Task: estimate the HSE06 with spin-orbit coupling result for BiInTe2 (R-3m).
Answer: band gap by HSE06 with spin-orbit coupling 0.15 eV and inversion energy by HSE06 (negative if inverted) 0.63 eV